According to DD-PBE0 on r²SCAN geometries, one excess Ca atom in hydrogenated a-SiCN at 39 at.% H (charge 0, mean over cells) (remark: not checked against measurements; the glass is a bond-switching model; a lower path may be missing) has an activation barrier for moving 10 Å from the ground-state site of 2.70 eV.
At the PBEsol on r²SCAN geometries level, Zr on Ta's site in amorphous TaN (mean over sites) (remark: not checked against measurements; a learned potential made the glass) shows a substitution energy with bulk Zr and bulk Ta as reference states of -0.95 eV.